First-principles data

At the r2SCAN level, an ordered Ge0.5Si0.5O2(010) slab in P2_1/c, No. 14 (film 6.6 angstroms in thickness) shows an E_surf of 1.23 J m-2. According to PET-MAD-S 1.6 (machine-learned potential), a BaAg2As2(100) slab in I4/mmm, No. 139 (film 4.5 angstroms in thickness) has an E_surf of 0.76 J m-2. At the PBEsol level, GeHfSn2Si2N8 in Pm shows an average volume per atom of 13.8 Å3/atom. At the PET-MAD-S 1.6 (machine-learned potential) level, lead substituting for titanium (site 2 of 2) in ordered Hf0.25Ti0.75N in R-3m, No. 166 (1 out of 12) shows an energy of substitution of 8.64 eV. At the HSE06 level, an Al2GaAs3(100) slab in I-4m2, No. 119 (film 8.0 angstroms in thickness) shows a VBM depth below vacuum of 5.70 eV. According to PBEsol, a delta′-dititanium nitride(110) slab (film 5.8 angstroms in thickness) has an E_surf of 2.99 J m-2. At the PBE level, Ta6CN2 in P312, No. 149 shows a near-Fermi-level density of states (DOS, window half-width ≈ 0.4 eV) of 0.317 states/eV per atom. According to PET-OMat-S (machine-learned potential), LaCu3Pt2 in P6/mmm, No. 191 has a formation enthalpy of -0.54 eV/atom. At the r2SCAN level, Te substituting for As (site 2 of 2) in Al6As4SbP in C222 (12.5% Te) shows a unit-cell parameter a of 5.757 Å, a unit-cell edge length b of 17.15 Å, a unit-cell edge length c of 5.801 Å, a mean dopant-site bond length (CN = 4) of 2.702 Å and a relative variation of the volume per atom of 1.789 %. At the PBEsol level, titanium monosilicide in Cmmm, No. 65 shows a near-Fermi-level density of states (DOS, window half-width ≈ 0.2 eV) of 0.539 states/eV per atom. At the r2SCAN+SOC level, a sheet of CuSnO2 in P4mm (2 layers) (remark: doubtful) shows a near-Fermi-level density of states (DOS, window half-width ≈ 0.2 eV) of 0.234 states/eV per atom. According to PET-MAD-S 1.6+D3(BJ) (machine-learned potential), 1T-HfSe2 in P-3m1 has an average volume per atom of 25.1 Å3/atom.